c-boron nitride, substitutional hydrogen on the nitrogen site, charge state +1, 1 unpaired electron
functional: DFT-HSE06
remark: from a small supercell, whose images affect the defect strongly
nearest-neighbor H–B distance: 1.22 Å
H–B stretching force constant for the nearest B atom: 12.1 eV/Å²
distance between H and its 2nd closest neighboring B atom: 1.93 Å
k_stretch(H–B) for the 2nd closest B atom to H: -0.2 eV/Å²
3rd to 4th shortest H–B interatomic distance: 1.96 Å
k_stretch(H–B) for the 3rd–4th nearest B: -0.4 eV/Å²

zinc-blende boron monophosphide [F-43m], hydrogen at an interstitial site, net charge +1 e
functional: DFT-r2SCAN
remark: its structure depends on the supercell's size
nearest-neighbor H–B distance: 1.29 Å
nearest-neighbor H–P distance: 1.47 Å
distance between H and its 2nd closest neighboring P atom: 2.20 Å
distance between H and its 2nd closest neighboring B atom: 2.47 Å
interatomic distance r(H–B) to the 3rd closest B atom: 2.49 Å

cubic boron monoarsenide, hydrogen at an interstitial site, charge-neutral, 1 unpaired spin
functional: DFT-PBEsol
remark: from a small supercell, whose images affect the defect strongly
nearest-neighbor H–B distance: 1.22 Å
nearest-neighbor H–As distance: 1.73 Å
distance from H to each of its 2nd to 4th closest As neighbours: 2.56 Å